First-principles data

According to HSE06, oxygen vacancy in amorphous In–W–O (In:W = 5:1) (site mean) (remark: a learned potential made the glass; probably too shallow; leaves out levels buried in the valence band, so may be too shallow) has an EKS − E_CBM for the filled defect level, q = 0 of -1.57 eV.